Calculated properties

Task: estimate the ωB97M-V/C-PCM//B3LYP-D4 result for Si–N bond cleavage by aqueous OH⁻ in the silicon nitride cluster model Si(OH)₃-NHSiH₃ (with 1 more explicit water and 1 M etchant, adduct-forming associative path) (remark: this method missed its lab check; with so few waters the barrier may be far off; ωB97M-V's Si-N barriers are far below those from measured etch rates).
Answer: Gibbs energy barrier at 25 °C (largest rise from the reactants or any minimum reached first) 53.1 kJ/mol and log10 of the Eyring rate per bond in s⁻¹ (25 °C, 1 mol/L of etchant) 3.5

Task: estimate the rev-vdW-DF2 result for atomic F adsorbed on Si-terminated MnP-type RhSi(011) (axes b < a < c) precovered with 7.6 F per nm² (surface cell area 1.58 nm²) (remark: this method missed its lab check on clean surfaces; the surface itself rearranges; the layer rearranges into a higher form than its reference, and a lower one may exist; an adsorbed state may be short-lived; the search may have missed a lower arrangement of the layer).
Answer: adsorption energy (negative if bound) -4.97 eV and change in adsorption energy from the clean surface (positive if weaker) 0.52 eV

Task: estimate the detailed balance with unit sticking on rev-vdW-DF2 result for Al(CH₃)F₂ on the Al/Ru-terminated (110) surface of RuAl (remark: this method missed its lab check on binding energies).
Answer: log10 of the desorption rate constant in s⁻¹ (200 °C) 0.2, log10 of the desorption rate constant in s⁻¹ (300 °C) 3.2 and log10 of the desorption rate constant in s⁻¹ (400 °C) 5.2

Task: estimate the PBEsol on rescaled r²SCAN geometries result for Fᵢ in MoP in P6̄m2 (p(F₂) = 1 bar, compound formation neglected) (remark: not checked against measurements).
Answer: log10 of the solubility in F atoms per host atom (100 °C) -20.6, log10 of the solubility in F atoms per host atom (400 °C) -13.6 and log10 of the solubility in F atoms per host atom (800 °C) -10.3

Task: estimate the LC-ωPBE-D3(BJ)/SMD//B3LYP-D4 result for the breaking of the boron–oxygen bond of BF₂–OSi(OH)₃, a molecular model of borosilicate glass, by the F⁻ anion in water (3 added explicit waters, c(etchant) = 1 mol/L, along the associative path) (remark: this method missed its lab check).
Answer: Gibbs energy of the intermediate relative to the separated reactants (adduct, 25 °C) -47.2 kJ/mol

Q: What does LC-ωPBE-D3(BJ)/SMD//B3LYP-D4 give for Si–Br bond scission by OH⁻(aq) in the Si(SiH₃)₃–Br cluster representing a halogen-etched Si surface (direct reaction in 1 M etchant without forming an adduct, 4 extra explicit solvent waters) (remark: this method missed its lab check; rough, as its top isn't a saddle)?
A: The Gibbs energy barrier at 25 °C (largest rise from the reactants or any minimum reached first) is 34.0 kJ/mol and the log10 of the Eyring rate per bond in s⁻¹ (25 °C, 1 mol/L of etchant) is 6.8.

Q: What does harmonic transition-state theory on RPBE//rev-vdW-DF2 give for H₂* → 2 H* on acac-precovered Rh(211) (2.2 acac/nm²) (1.78 nm² cell, acac: acetylacetonate) (remark: it may split as it lands)?
A: The log10 of the forward rate constant in s⁻¹ (200 °C) is 13.0, the log10 of the forward rate constant in s⁻¹ (300 °C) is 13.1 and the log10 of the forward rate constant in s⁻¹ (400 °C) is 13.0.

Q: What does HISS give for the (Be_{Ga} + Zn_{Ga}) complex in wurtzite GaN (N↑ − N↓ equivalent to 1 μB at q = +1 and 0 μB at q = 0) (remark: one charge is never the lowest (negative U); such barriers missed their lab check, and real ones can be far lower)?
A: The classical capture barrier from the configuration-coordinate curves (electron capture at charge +1) is 0.92 eV, the Marcus capture barrier (electron capture at charge +1) is 0.68 eV, the classical capture barrier from the configuration-coordinate curves (hole capture at charge 0) is 0.01 eV and the Marcus capture barrier (hole capture at charge 0) is 0.01 eV.

Q: What does r²SCAN molecular dynamics give for one impact of a neutral 50 eV Ar atom on Cl-exchanged β-Si₃N₄(0001) (6.0 NH₂ and 6.0 NH per nm², 6.0 NH₂→Cl exchanges per nm²) (normal incidence at 0 K, aimed 0.1 Å off the highest Si, the path missing an Cl 1.7 Å above the top by 1.00 Å and an Si 0.1 Å below the top by 0.10 Å) (remark: an atom too slow to escape was removed all the same; one trajectory, not a mean)?
A: The kinetic energy of the atoms that stay (at the run's end, after 331 fs) is 6.00 eV, the gain in potential energy (at the run's end, after 331 fs) is 14.68 eV and the energy carried off by the damping that stands for the surrounding solid (at the run's end, after 331 fs) is 21.10 eV.

Task: estimate the rev-vdW-DF2 result for the band of the antisymmetric Mo-C stretch of C bonded to three Mo, O and W (the 2nd highest in wavenumber of 3 such; one mode per cell) at the reacting site after the step W(CO)6 → W(CO)5* + CO* on adsorbate-free Mo(110) (cell area 1.1 nm²) (remark: not checked against measurements; the product may have lower forms).
Answer: infrared intensity (per cell, field normal to the surface) 0.5 km/mol

Q: What does CCSD(T)//ωB97X-D3(BJ) give for the exchange reaction ZrHCl₃(g) + BH₃(g) → ZrH₂Cl₂(g) + BH₂Cl(g) (remark: not checked against measurements)?
A: The reaction enthalpy at 298 K is 118.4 kJ/mol.

Task: estimate the DD-r²SCAN result for the (Ag_{Zn} + Na_{Zn}) complex in cubic ZnS (energetically preferred configuration in each charge state) (remark: not checked against measurements).
Answer: relaxation volume (charge 0) 20.6 Å³, slope of the formation energy with tensile biaxial strain in the (001) plane (charge 0, minimum over orientations) -124 meV/%, slope of the formation energy with tensile biaxial strain in the (001) plane (charge 0, maximum over orientations) 2 meV/%, slope of the formation energy with tensile strain under uniaxial stress along [110] (charge 0, minimum over orientations) -78 meV/% and slope of the formation energy with tensile strain under uniaxial stress along [110] (charge 0, maximum over orientations) 46 meV/%

Task: estimate the r²SCAN+rVV10//rev-vdW-DF2 result for the reaction AlH(CH3)2* → Al(CH3)2* + H* on Al/Ni-terminated NiAl(110) precovered with 7.5 CH3 per nm² (0.94 nm² cell) (remark: the same calculation in rev-vdW-DF2 missed its lab check on clean surfaces' barriers; the layer has a lower arrangement that the search missed; counts from the reactant's rearranged layer; the top may be too high, as its layer is in a higher form than the reactant's).
Answer: energy of the transition state relative to the gas-phase reactant -1.17 eV and energy of the transition state less that on the clean surface, both relative to the gas 0.87 eV

Task: estimate the PBEsol result for a single P adatom on Zr(0001).
Answer: distance to the nearest Zr atom (at the easiest hop's saddle) 2.53 Å, height above the clean surface's outermost atom (at the easiest hop's saddle) 1.81 Å and magnitude of its Hirshfeld spin moment (at the easiest hop's saddle) 0.00 μB

Task: estimate the PBEsol on r²SCAN+rVV10 geometries result for an isolated slab with 6 metal-atom layers built from bulk P42/nmc Hf₀.₅Zr₀.₅O₂ in the (001) orientation (clean film at a biaxial strain of -1.5%, Hf planes alternating with Zr planes, indexed to a 3.6 × 3.6 × 5.2 Å bulk cell) (remark: not checked against measurements; it may have no barrier to the lower form; only metastable).
Answer: surface energy (mean of both faces, relative to the equally strained crystal) 1.36 J/m², energy relative to the bulk monoclinic (P21/c) phase without strain 483.0 meV per cation and magnitude of the difference between its faces' vacuum levels 0.00 eV

Q: What does PBEsol give for the band of the antisymmetric Mo-Cl stretch of Cl bonded to Mo (mixed with the skeletal bend at Mo bonded to two Cl, N and two O; one mode per cell) at the reacting site after the step O-MoOCl3* + NH3 → O-MoOCl2(NH2)* + HCl (earlier: MoOCl4 binds at O-H and loses Cl as HCl) on α-cristobalite SiO2(101) with 4.9 single silanols per nm² (1.6 nm² cell) (remark: not checked against measurements; the product may have lower forms; less sure, as it couples to atoms that were held; rough, from few k-points)?
A: The infrared intensity (per cell, summed over both in-plane directions) is 34 km/mol.

Q: What does r²SCAN give for interstitially incorporated Na in amorphous Cu₅₀Zr₅₀ (largest-void insertion with ionic relaxation, mean of the per-site values) (remark: this method missed its lab check; a learned potential made the glass; single hops understate the barrier to diffusion)?
A: The barrier of the easiest single hop is 1.11 eV.

Q: What does r²SCAN give for In on Al's site in OsAl in Pm-3m (rich limits set by the pure elements or spontaneous vacancies, ignoring other compounds) (remark: not checked against measurements)?
A: The solution energy (Os-rich, In from bulk In) is 1.72 eV and the solution energy (Al-rich, In from bulk In) is 2.61 eV.

Q: What does HSE06 give for an O atom (bonded to 1 H at 0.98 Å, 2 Al at 1.97 to 2.08 Å and 1 Ga at 1.98 Å; bonded to the added H; 0.8 Å into the amorphous Al2O3 from the interface at the Ga face (0001) of GaN) at an O vacancy with added 2 H (charge +2; 0.9 Å into the amorphous Al2O3 from the interface at the Ga face (0001) of GaN) in a stack of Al₂O₃/GaN(0001) stack (remark: one small model of the interface; the glass has partly ordered)?
A: The intrinsic-atomic-orbital (IAO) charge of O (ground state) is -0.69 e.

Task: estimate the r²SCAN result for the (N_{O} + Si_{Al}) complex in theta-Al₂O₃ (energetically preferred configuration in each charge state) (remark: the pair may not be bound; not checked against measurements).
Answer: lowest principal value of the elastic dipole (positive if it expands the crystal) (charge +2, Fermi level at the valence band top) -11.4 eV, middle principal value of the elastic dipole (positive if it expands the crystal) (charge +2, Fermi level at the valence band top) 5.8 eV and highest principal value of the elastic dipole (positive if it expands the crystal) (charge +2, Fermi level at the valence band top) 10.3 eV

Q: What does r²SCAN give for an In atom (bonded to 5 O; to 6 O without the defect; 3.60 Å from the defect) at interstitial H (charge +1; as a hydroxyl; nearest metals Ga at 2.4 Å, Zn at 2.5 Å, Ga at 3.2 Å, Ga at 3.3 Å and In at 3.4 Å) in amorphous InGaZnO4 (cooled at 270 K/ps) (remark: such values missed their lab check, which had only other elements; a learned potential made the glass; the sign means little, as η is near 1)?
A: The quadrupole coupling C_Q of ¹¹⁵In is -172 MHz and the field-gradient asymmetry η is 0.90.

Task: estimate the PBE0-D3(BJ)/SMD//B3LYP-D4 result for the aqueous cleavage of the Si-As bond of SiF3-AsH2 (a cluster model of arsenic-doped silicon) by water (associative mechanism, in pure water, 3 extra water molecules treated explicitly) (remark: this method missed its lab check).
Answer: Gibbs energy barrier at 25 °C (largest rise from the reactants or any minimum reached first) 44.0 kJ/mol and log10 of the Eyring rate per bond in s⁻¹ (25 °C, in pure water) 5.1

Q: What does r²SCAN give for an In atom (with a share of the trapped electrons; neighbours O at 2.12, 2.19 and 2.23 Å; nearest metal Zn at 2.57 Å; 3.89 Å from the defect) at an O vacancy holding one H (charge -1; as H on metal; the missing O was bonded to 1 In and 3 Zn; nearest metals Zn at 1.7 Å, Zn at 1.9 Å, Zn at 2.0 Å, In at 2.4 Å and Zn at 3.6 Å) in amorphous InGaZnO_x (In/Ga/Zn molar ratio 1/1/4) (remark: not checked against measurements; a learned potential made the glass; it may ionize in a larger cell; metals trap two of the electrons, and in HSE06 such forms are almost never as stable as charge +1; includes a lasting rearrangement of the glass; without the cell's charged background, about 0.2 eV higher per unit of positive charge; with the core hole its sign may differ)?
A: The initial-state In 1s binding-energy shift (relative to its element's mean in the defect-free film) is 0.10 eV and the initial-state In 1s binding-energy shift (relative to the same atom without the defect) is -0.43 eV.

Q: What does PBEsol on HSE06 geometries give for the (P_{Si} + Y_{Hf}) complex in zircon-type HfSiO₄ (charge -1, spin 1/2, about C1 symmetry, nucleus: Si with 4 O at 1.62 to 1.63 Å, 5.47 Å from the atom with the most spin) (remark: this charge is never the stable one; the isotropic part lacks core polarization)?
A: The isotropic ²⁹Si hyperfine coupling a is -2.57 MHz and the axial ²⁹Si hyperfine coupling b (A∥ = a + 2b) is -0.26 MHz.